1. chromium(II) telluride (CrTe), slab model of the (10-10) surface, ~10 Å thick, outermost Te replaced by Se: PBE average DOS within approximately ±0.2 eV of the Fermi level 0.595 states/eV per atom, degree of spin polarisation around E_F 31.04 %, largest on-site spin moment 3.381 μB
2. cubic chromium metal (Cr) [Im-3m], (110) slab, d_slab = 8.0 Å: PBEsol (remark: doubtful) average DOS within approximately ±0.2 eV of the Fermi level 1.057 states/eV per atom
3. TiGeSi [F222], (110) surface, 8.5 Å film: LDA average DOS within approximately ±0.2 eV of the Fermi level 0.581 states/eV per atom
4. tetragonal LaPd2Sb2 [P4/nmm]: r²SCAN average DOS within approximately ±0.2 eV of the Fermi level 0.370 states/eV per atom
5. PtFe, (110) film, about 8 Å thick: LDA average DOS within approximately ±0.2 eV of the Fermi level 1.159 states/eV per atom, degree of spin polarisation around E_F -49.96 %, largest on-site spin moment 3.057 μB
6. tetragonal ZnIn2 (101) surface [I4/mcm], d_slab = 6.5 Å: LDA average DOS within approximately ±0.2 eV of the Fermi level 0.539 states/eV per atom
7. tetragonal TaTiC2 (110) surface [P4/mmm], d_slab = 6.6 Å: PBE average DOS within approximately ±0.2 eV of the Fermi level 0.288 states/eV per atom
8. MgAg3, (100) film, about 8 Å thick, with Zn for the outermost Mg: LDA (remark: doubtful) average DOS within approximately ±0.2 eV of the Fermi level 0.343 states/eV per atom
9. ordered MoSi0.5Ge0.5, slab model of the (100) surface, ~10 Å thick, outermost Mo replaced by V: r²SCAN average DOS within approximately ±0.2 eV of the Fermi level 0.730 states/eV per atom
10. ScAg, (110) film, about 12 Å thick, with Cd for the outermost Sc: PW91 average DOS within approximately ±0.2 eV of the Fermi level 0.703 states/eV per atom
11. NiAl2 [P-3m1], (10-10) surface, 12.0 Å film: PBEsol (remark: doubtful) average DOS within approximately ±0.2 eV of the Fermi level 0.426 states/eV per atom
12. rhombohedral magnesium metal (Mg) [R-3m], (11-20) slab, d_slab = 9.6 Å: LDA average DOS within approximately ±0.2 eV of the Fermi level 0.491 states/eV per atom
13. TiCoSi [Pnma], (100) surface, 12.2 Å film: LDA average DOS within approximately ±0.2 eV of the Fermi level 0.958 states/eV per atom
14. trigonal vanadium(IV) sulfide (VS2) [P-3m1], 2D sheet, N = 3 layers: LDA average DOS within approximately ±0.2 eV of the Fermi level 0.678 states/eV per atom
15. eta-AuSn4 [Ccce]: PBE average DOS within approximately ±0.2 eV of the Fermi level 0.452 states/eV per atom
16. tetragonal IrCuAl4 (100) surface [I422], d_slab = 9.0 Å: PBE average DOS within approximately ±0.2 eV of the Fermi level 0.400 states/eV per atom
17. rhombohedral Fe4Co (10-11) surface [R-3m], d_slab = 6.2 Å: PBE (remark: doubtful) average DOS within approximately ±0.2 eV of the Fermi level 2.220 states/eV per atom
18. trigonal LiNiOS (11-20) surface [P3m1], d_slab = 4.5 Å: BLYP average DOS within approximately ±0.2 eV of the Fermi level 0.732 states/eV per atom
19. orthorhombic Ti2Mo2CN3 (100) surface [Imm2], d_slab = 4.3 Å: LDA average DOS within approximately ±0.2 eV of the Fermi level 0.655 states/eV per atom
20. WC-type tungsten mononitride (11-20) surface, d_slab = 8.6 Å: PBEsol average DOS within approximately ±0.2 eV of the Fermi level 0.539 states/eV per atom
21. B2S2Te [P-3m1], sheet, 2 layers: LDA (remark: doubtful: differences from other cells or methods may come from unequal k-meshes, smearings or other settings) average DOS within approximately ±0.2 eV of the Fermi level 0.300 states/eV per atom
22. rhombohedral NiAgAl2 (11-20) surface [R-3m], d_slab = 8.4 Å: WC average DOS within approximately ±0.2 eV of the Fermi level 0.525 states/eV per atom
23. tetragonal germanium monoarsenide (GeAs) [I4mm], (100) slab, d_slab = 5.6 Å: WC average DOS within approximately ±0.2 eV of the Fermi level 0.538 states/eV per atom
24. monoclinic TiTaSi4 (010) surface [P2_1/m], d_slab = 7.2 Å: rSCAN average DOS within approximately ±0.2 eV of the Fermi level 0.377 states/eV per atom
25. Heusler MnCo2Si [Fm-3m], (110) surface, 7.8 Å film: LDA (remark: doubtful) average DOS within approximately ±0.2 eV of the Fermi level 0.712 states/eV per atom, degree of spin polarisation around E_F 24.99 %
26. bcc elemental iron (111) surface [Im-3m], d_slab = 7.3 Å: PBE (remark: doubtful) average DOS within approximately ±0.2 eV of the Fermi level 1.173 states/eV per atom
27. WMoSi4, (010) film, about 8 Å thick ({001} on the underlying tetragonal axes), with Ge for the outermost Si: PBEsol (remark: doubtful) average DOS within approximately ±0.2 eV of the Fermi level 0.553 states/eV per atom
28. RuCoCu2 [P3m1], (11-20) surface, 5.1 Å film: PBEsol average DOS within approximately ±0.2 eV of the Fermi level 0.985 states/eV per atom, degree of spin polarisation around E_F -22.53 %, largest on-site spin moment 1.666 μB
29. NiRu [R-3m], (11-20) surface, 7.9 Å film: PBE average DOS within approximately ±0.2 eV of the Fermi level 1.872 states/eV per atom
30. rhombohedral ordered CdS0.5Se0.5 [R-3m]: PBE (remark: doubtful) average DOS within approximately ±0.2 eV of the Fermi level 0.107 states/eV per atom
31. orthorhombic HfWO4 (010) surface [Pmmm], d_slab = 3.4 Å: PBE average DOS within approximately ±0.2 eV of the Fermi level 0.488 states/eV per atom
32. NiCuAl2 [P4/mmm], (110) surface, 6.2 Å film: PW91 (remark: doubtful) average DOS within approximately ±0.2 eV of the Fermi level 0.408 states/eV per atom